When TiO<sub>2</sub> anatase ((100)-oriented film under 0% biaxial strain, space group I41/amd, axes of the ideal anatase cell, single domain, 0 K, constant strain) is calculated with r2SCAN+rVV10 with PBEsol's Born charges and ε∞ (remark: this method missed its lab check), the average static permittivity ⟨ε<sub>s</sub>⟩ is 47.7, the static dielectric constant ε<sub>s</sub> normal to the film plane is 57.6, the ε<sub>a</sub>(0) is 57.6, the ε<sub>b</sub>(0) is 57.8 and the static permittivity ε<sub>c</sub> is 27.7.
We ran r2SCAN meta-GGA on La-substituted polar orthorhombic Hf<sub>0.5</sub>Zr<sub>0.5</sub>O<sub>2</sub> with La on 6.25% of cation sites, having compensating vacancies on 1.56% and uncompensated vacancies on 3.12% of its O sites (relaxed lattice parameters and positions (zero stress), one Hf<sub>15</sub>Zr<sub>15</sub>La<sub>2</sub>O<sub>61</sub> SQS, no configurational averaging) (remark: not checked against measurements) and found that its mean static dielectric constant at fixed strain is 24.9, its ⟨ε<sub>∞</sub>⟩ is 5.51, its ε<sub>aa</sub>(0) at fixed strain, a being the long axis is 21.9, its clamped static relative permittivity along b is 26.4 and its static dielectric constant parallel to the polarization axis c at constant strain is 26.3.
When Ce-doped t-ZrO<sub>2</sub> (P42/nmc) at 6.25% of cation sites, with dopants filling successive neighbouring cation planes perpendicular to the polar-phase b axis (unstrained Zr<sub>30</sub>Ce<sub>2</sub>O<sub>64</sub> supercell) is calculated with DFT (PBEsol) (remark: the same calculation in r2SCAN+rVV10 missed its lab check), the mean static dielectric constant at fixed strain is 50.0, the smallest principal component of the clamped static dielectric tensor is 21.1, the middle eigenvalue of the static dielectric tensor at fixed strain is 63.5 and the largest principal static ε<sub>r</sub> at constant strain is 65.3.
We ran DFT-LDA on rutile TiO2 with 2 Al for Ti and 1 O vacancy in 8 formula units (lowest arrangement found, (101) film strained 50% of the way to the lattice of RuO2, space group P1, the ideal rutile cell's axes, single domain at 0 K and fixed strain) (remark: the same calculation in r2SCAN+rVV10 missed its lab check; undoped rutile TiO2 comes out much too soft) and found that its average static permittivity ⟨ε<sub>s</sub>⟩ is 43.5, its static dielectric constant ε<sub>s</sub> normal to the film plane is 58.9, its ε<sub>a</sub>(0) is 32.4, its ε<sub>b</sub>(0) is 31.5 and its static permittivity ε<sub>c</sub> is 66.6.
We ran DFT-LDA on monoclinic (P21/c) Hf0.5Zr0.5O2 with Al on 6.25% of the cation sites and Ta on 6.25% of the cation sites (clamped to the polar phase's (001) plane at -2% biaxial strain, in its own lowest orientation, one quasi-random Hf14Zr14Al2Ta2O64 cell) (remark: not checked against measurements) and found that its mean static dielectric constant at fixed strain is 18.2, its out-of-plane static dielectric constant (constant strain, long axis parallel to the film normal, twofold axis perpendicular to it) is 15.4, its ⟨ε<sub>∞</sub>⟩ is 5.17, its smallest principal component of the clamped static dielectric tensor is 15.2, its middle eigenvalue of the static dielectric tensor at fixed strain is 19.4 and its largest principal static ε<sub>r</sub> at constant strain is 20.0.
We ran DFT-LDA on monoclinic (P21/c) HfO2 with Ce on 6.25% of the cation sites (clamped to the polar phase's (001) plane at -3% biaxial strain, in its own lowest orientation, one quasi-random Hf30Ce2O64 cell) (remark: not checked against measurements) and found that its mean static dielectric constant at fixed strain is 17.4, its out-of-plane static dielectric constant (constant strain, long axis parallel to the film normal, twofold axis perpendicular to it) is 15.1, its ⟨ε<sub>∞</sub>⟩ is 5.19, its smallest principal component of the clamped static dielectric tensor is 14.9, its middle eigenvalue of the static dielectric tensor at fixed strain is 18.0 and its largest principal static ε<sub>r</sub> at constant strain is 19.3.
We ran DFT-LDA on Hf-alloyed BaTiO<sub>3</sub> perovskite with 5 Hf on the Ti sublattice per 8 formula units (one quasi-random cell, stress-free, space group Pm, pseudocubic axes a ≤ b ≤ c, single domain at 0 K and fixed strain) (remark: the same calculation in r2SCAN+rVV10 missed its lab check; the cell is polar, so this may be a frozen ferroelectric's response) and found that its average static permittivity ⟨ε<sub>s</sub>⟩ is 54.9, its ε<sub>a</sub>(0) is 67.0, its ε<sub>b</sub>(0) is 48.7 and its static permittivity ε<sub>c</sub> is 49.0.
When tetragonal HfO<sub>2</sub>:Sn (P42/nmc, Sn at 3.12% of cations) (relaxed lattice parameters and positions (zero stress), one Hf<sub>31</sub>SnO<sub>64</sub> SQS, no configurational averaging) is calculated with DFT (PBEsol) (remark: the same calculation in r2SCAN+rVV10 missed its lab check; functionals disagree widely), the mean static dielectric constant at fixed strain is 90.6, the smallest principal component of the clamped static dielectric tensor is 19.0, the middle eigenvalue of the static dielectric tensor at fixed strain is 116.7 and the largest principal static ε<sub>r</sub> at constant strain is 136.2.
We ran r2SCAN+rVV10 on P42/nmc tetragonal Hf<sub>0.5</sub>Zr<sub>0.5</sub>O<sub>2</sub>, Gd on 12.5% of cation sites, compensating O vacancies on 3.12% of O sites (epitaxially strained to the (111) plane of the polar phase at -2% biaxial strain, in its own lowest-energy orientation, single Hf<sub>14</sub>Zr<sub>14</sub>Gd<sub>4</sub>O<sub>62</sub> SQS) (remark: this method missed its lab check; the tetragonal cell is distorted, and is tetragonal only on average; nearer to cubic than to tetragonal) and found that its mean static dielectric constant at fixed strain is 27.6, its out-of-plane static permittivity at fixed strain, fourfold axis about 55° from the film normal is 30.5, its smallest principal component of the clamped static dielectric tensor is 24.6, its middle eigenvalue of the static dielectric tensor at fixed strain is 26.9 and its largest principal static ε<sub>r</sub> at constant strain is 31.3.
We ran r2SCAN+rVV10 on tetragonal (P42/nmc) HfO2 with C on 3.12% of the cation sites (stress-free, one quasi-random Hf31CO64 cell) (remark: this method missed its lab check; the tetragonal cell is distorted, and is tetragonal only on average) and found that its mean static dielectric constant at fixed strain is 28.5, its smallest principal component of the clamped static dielectric tensor is 19.0, its middle eigenvalue of the static dielectric tensor at fixed strain is 30.9 and its largest principal static ε<sub>r</sub> at constant strain is 35.5.
When P42/nmc tetragonal ZrO<sub>2</sub>, La on 6.25% of cation sites, compensating O vacancies on 1.56% of O sites (epitaxially strained to the (001) plane of the polar phase at -2% biaxial strain, in its own lowest-energy orientation, single Zr<sub>30</sub>La<sub>2</sub>O<sub>63</sub> SQS) is calculated with DFT-LDA (remark: the same calculation in r2SCAN+rVV10 missed its lab check; functionals disagree widely), the mean static dielectric constant at fixed strain is 39.7, the out-of-plane static permittivity at constant strain, with the four-fold axis perpendicular to the film is 22.0, the smallest principal component of the clamped static dielectric tensor is 21.9, the middle eigenvalue of the static dielectric tensor at fixed strain is 43.4 and the largest principal static ε<sub>r</sub> at constant strain is 53.9.
When polar orthorhombic (Pca21) Hf<sub>0.5</sub>Zr<sub>0.5</sub>O<sub>2</sub> with Lu on 6.25% of the cation sites and compensating vacancies on 1.56% of the O sites (relaxed lattice parameters and positions (zero stress), one Hf<sub>15</sub>Zr<sub>15</sub>Lu<sub>2</sub>O<sub>63</sub> SQS, no configurational averaging) is calculated with DFT (PBEsol), the mean static dielectric constant at fixed strain is 23.9, the ε<sub>aa</sub>(0) at fixed strain, a being the long axis is 20.9, the clamped static relative permittivity along b is 25.7 and the static dielectric constant parallel to the polarization axis c at constant strain is 25.0.